- a-InGaZnO₄ obtained at a quenching rate of 3 K ps⁻¹, O atom (neighbours Ga at 1.83 Å (which has 5 O), Zn at 2.03 Å (4 O), In at 2.14 Å (6 O), In at 2.25 Å (5 O); 3.19 Å from the defect) at an O vacancy (charge 0; the missing O was bonded to 2 In and 1 Ga; nearest metals Ga at 1.6 Å, In at 1.8 Å, In at 2.4 Å, Ga at 3.3 Å and Zn at 3.4 Å): r2SCAN with half a core hole (remark: such values missed their lab check; a learned potential made the glass) defect-induced shift of the same atom's O K-edge onset -0.36 eV, defect-induced shift of the same atom's O K-edge absorption centroid 0.11 eV
- amorphous indium gallium zinc oxide with an atomic ratio of In:Ga:Zn = 1:1:2, O atom (neighbours Ga at 1.85 Å (which has 4 O), Zn at 1.96 Å (4 O), Zn at 2.06 Å (4 O), In at 2.27 Å (6 O); 2.86 Å from the defect) at an O vacancy (charge +2; the missing O was bonded to 1 In, 1 Ga and 2 Zn; nearest metals Zn at 2.4 Å, In at 2.4 Å, Zn at 2.6 Å, Ga at 2.8 Å and Ga at 3.6 Å): LAK with a full core hole on r2SCAN geometries (remark: such values missed their lab check; a learned potential made the glass; includes a lasting rearrangement of the glass) defect-induced shift of the same atom's O K-edge onset -0.20 eV, defect-induced shift of the same atom's O K-edge absorption centroid 0.36 eV
- amorphous indium gallium zinc oxide with an atomic ratio of In:Ga:Zn = 5:1:3, O atom (of a hydroxyl; neighbours Zn at 2.03 Å (which has 4 O), Zn at 2.08 Å (4 O), In at 2.28 Å (6 O); H at 0.996 Å; 1.0 Å from the defect) at interstitial H (charge +1; as a hydroxyl; nearest metals Zn at 2.3 Å, Zn at 2.6 Å, In at 2.6 Å, In at 2.6 Å and Ga at 2.8 Å): LAK with a full core hole on r2SCAN geometries (remark: such values missed their lab check; a learned potential made the glass) defect-induced shift of the same atom's O K-edge onset 2.38 eV, defect-induced shift of the same atom's O K-edge absorption centroid 1.19 eV
- amorphous indium gallium zinc oxide with an atomic ratio of In:Ga:Zn = 2:1:1, O atom (neighbours Ga at 1.89 Å (which has 4 O), In at 2.11 Å (6 O), Zn at 2.14 Å (4 O), In at 2.25 Å (6 O); 3.95 Å from the defect) at an O vacancy (charge +2; the missing O was bonded to 2 In, 1 Ga and 1 Zn; nearest metals Zn at 2.2 Å, Ga at 2.4 Å, In at 2.4 Å, In at 2.6 Å and Zn at 3.5 Å): r2SCAN with a full core hole (remark: such values missed their lab check; a learned potential made the glass) defect-induced shift of the same atom's O K-edge onset 0.22 eV, defect-induced shift of the same atom's O K-edge absorption centroid 0.05 eV
- amorphous indium gallium zinc oxide with an atomic ratio of In:Ga:Zn = 2:1:2, O atom (neighbours Zn at 2.00 Å (which has 4 O), Zn at 2.03 Å (4 O), In at 2.08 Å (4 O), In at 2.20 Å (5 O); 2.93 Å from the defect) at an O vacancy (charge 0; the missing O was bonded to 2 In and 2 Zn; nearest metals Zn at 1.8 Å, In at 1.9 Å, Zn at 2.2 Å, In at 2.5 Å and In at 2.9 Å): LAK with a full core hole on r2SCAN geometries (remark: such values missed their lab check; a learned potential made the glass; it may ionize in a larger cell) defect-induced shift of the same atom's O K-edge onset 0.36 eV, defect-induced shift of the same atom's O K-edge absorption centroid 0.11 eV
- a-In-Ga-O (cation ratio In:Ga = 1:1), O atom (neighbours Ga at 1.84 Å (which has 4 O), Ga at 2.01 Å (5 O), In at 2.08 Å (6 O); 2.77 Å from the defect) at an O vacancy (charge +2; the missing O was bonded to 2 In and 1 Ga; nearest metals In at 2.1 Å, In at 2.4 Å, Ga at 2.6 Å, Ga at 3.6 Å and In at 3.7 Å): r2SCAN with a full core hole (remark: such values missed their lab check; a learned potential made the glass; includes a lasting rearrangement of the glass) defect-induced shift of the same atom's O K-edge onset -0.56 eV, defect-induced shift of the same atom's O K-edge absorption centroid -0.11 eV
- amorphous Ga2O3, O atom (of a hydroxyl; neighbours Ga at 1.96 Å (which has 4 O), Ga at 2.15 Å (6 O), Ga at 2.25 Å (5 O); H at 0.979 Å; 0.98 Å from the defect) at interstitial H (charge +1; as a hydroxyl; nearest metals Ga at 2.5 Å, Ga at 2.7 Å, Ga at 2.8 Å, Ga at 2.8 Å and Ga at 2.8 Å): LAK with a full core hole on r2SCAN geometries (remark: such values missed their lab check; a learned potential made the glass) defect-induced shift of the same atom's O K-edge onset 1.89 eV, defect-induced shift of the same atom's O K-edge absorption centroid 0.85 eV
- amorphous indium gallium zinc oxide with an atomic ratio of In:Ga:Zn = 4:2:3, hydroxyl's O at interstitial H (charge +1): LAK with a full core hole on r2SCAN geometries (remark: such values missed their lab check; a learned potential made the glass; some sites aren't minima in HSE06; some sites include a lasting rearrangement of the glass) average defect-induced shift in the oxygen K-edge absorption onset over 16 sites, each referenced to the same atom without the defect 1.89 eV, defect-induced shift of the O K-edge XAS onset for the same atom (lowest of 16 sites) 1.04 eV, chemical shift of the O K absorption edge onset relative to the same atom with no defect (top of the range over 16 sites) 2.45 eV, 1σ(ΔE_onset) for O K-edge absorption over 16 sites 0.36 eV, mean change in the oxygen K-edge X-ray absorption onset energy of the same atom on introducing the defect (3 sites coordinated to 2 In and 1 Zn) 1.70 eV, mean change in the oxygen K-edge X-ray absorption onset energy of the same atom on introducing the defect (6 sites coordinated to 1 In and 2 Zn) 2.03 eV
- amorphous In-Ga-Zn oxide (In:Ga:Zn = 1:3:6), O atom (neighbours Ga at 1.82 Å (which has 4 O), Zn at 1.95 Å (4 O), Zn at 1.99 Å (4 O); 2.77 Å from the defect) at an O vacancy (charge +2; the missing O was bonded to 1 In, 2 Ga and 1 Zn; nearest metals Zn at 2.3 Å, In at 2.6 Å, Ga at 2.8 Å, Ga at 2.9 Å and Ga at 3.1 Å): r2SCAN with a full core hole (remark: such values missed their lab check; a learned potential made the glass) defect-induced shift of the same atom's O K-edge onset -0.49 eV, defect-induced shift of the same atom's O K-edge absorption centroid -0.41 eV
- amorphous indium gallium zinc oxide with an atomic ratio of In:Ga:Zn = 1:2:1, O atom (neighbours Ga at 1.87 Å (which has 4 O), In at 2.11 Å (5 O), In at 2.22 Å (6 O), In at 2.58 Å (4 O); 2.07 Å from the defect) at an O vacancy (charge 0; the missing O was bonded to 3 In and 1 Ga; nearest metals In at 1.3 Å, Ga at 2.0 Å, In at 2.4 Å, In at 2.5 Å and Zn at 3.1 Å): r2SCAN with half a core hole (remark: such values missed their lab check; a learned potential made the glass) defect-induced shift of the same atom's O K-edge onset -0.21 eV, defect-induced shift of the same atom's O K-edge absorption centroid -0.06 eV
- amorphous In-Ga oxide (In:Ga = 3:1), O atom (neighbours Ga at 1.86 Å (which has 4 O), In at 2.13 Å (5 O), In at 2.21 Å (5 O); 2.43 Å from the defect) at an O vacancy (charge +2; the missing O was bonded to 3 In and 1 Ga; nearest metals In at 2.2 Å, Ga at 2.3 Å, In at 2.3 Å, In at 2.8 Å and Ga at 3.1 Å): r2SCAN with a full core hole (remark: such values missed their lab check; a learned potential made the glass) defect-induced shift of the same atom's O K-edge onset 0.13 eV, defect-induced shift of the same atom's O K-edge absorption centroid -0.02 eV
- amorphous indium gallium zinc oxide with an atomic ratio of In:Ga:Zn = 1:3:2, O atom (of a hydroxyl; neighbours Zn at 2.08 Å (which has 5 O), In at 2.27 Å (6 O), In at 2.32 Å (6 O); H at 0.971 Å; 0.97 Å from the defect) at interstitial H (charge +1; as a hydroxyl; nearest metals Zn at 2.4 Å, In at 2.5 Å, In at 2.8 Å, Ga at 2.9 Å and Zn at 2.9 Å): LAK with a full core hole on r2SCAN geometries (remark: such values missed their lab check; a learned potential made the glass) defect-induced shift of the same atom's O K-edge onset 2.16 eV, defect-induced shift of the same atom's O K-edge absorption centroid 0.88 eV
- amorphous indium gallium zinc oxide with an atomic ratio of In:Ga:Zn = 3:1:2, O atom (of a hydroxyl; neighbours Ga at 1.92 Å (which has 5 O), Zn at 2.07 Å (4 O), In at 2.52 Å (5 O); H at 0.992 Å; 0.99 Å from the defect) at interstitial H (charge +1; as a hydroxyl; nearest metals Zn at 2.3 Å, Ga at 2.4 Å, Zn at 2.7 Å, In at 2.8 Å and Ga at 2.9 Å): r2SCAN with half a core hole (remark: such values missed their lab check; a learned potential made the glass) defect-induced shift of the same atom's O K-edge onset 2.52 eV, defect-induced shift of the same atom's O K-edge absorption centroid 1.25 eV
- amorphous indium gallium zinc oxide with an atomic ratio of In:Ga:Zn = 5:1:6, O atom (of a hydroxyl; neighbours Zn at 2.06 Å (which has 4 O), Zn at 2.11 Å (4 O), In at 2.25 Å (6 O); H at 1.001 Å; 1.0 Å from the defect) at interstitial H (charge +1; as a hydroxyl; nearest metals Zn at 2.4 Å, Zn at 2.5 Å, In at 2.5 Å, Zn at 2.5 Å and Ga at 2.6 Å): LAK with a full core hole on r2SCAN geometries (remark: such values missed their lab check; a learned potential made the glass) defect-induced shift of the same atom's O K-edge onset 2.15 eV, defect-induced shift of the same atom's O K-edge absorption centroid 0.91 eV
- amorphous indium gallium zinc oxide with an atomic ratio of In:Ga:Zn = 4:1:1, O atom (neighbours Ga at 1.87 Å (which has 5 O), In at 2.10 Å (6 O), In at 2.10 Å (5 O); 2.39 Å from the defect) at an O vacancy (charge +2; the missing O was bonded to 3 In and 1 Zn; nearest metals In at 2.4 Å, In at 2.4 Å, In at 2.5 Å, Zn at 2.5 Å and Zn at 3.2 Å): LAK with a full core hole on r2SCAN geometries (remark: such values missed their lab check; a learned potential made the glass) defect-induced shift of the same atom's O K-edge onset -0.28 eV, defect-induced shift of the same atom's O K-edge absorption centroid 0.22 eV
- amorphous-phase In₂O₃, O atom (neighbours In at 2.08 Å (which has 4 O), In at 2.19 Å (4 O), In at 2.24 Å (5 O), In at 2.29 Å (7 O); 2.55 Å from the defect) at an O vacancy (charge 0; the missing O was bonded to 3 In; nearest metals In at 1.8 Å, In at 1.8 Å, In at 2.5 Å, In at 3.4 Å and In at 3.7 Å): LAK with a full core hole on r2SCAN geometries (remark: such values missed their lab check; a learned potential made the glass) defect-induced shift of the same atom's O K-edge onset -0.70 eV, defect-induced shift of the same atom's O K-edge absorption centroid -0.17 eV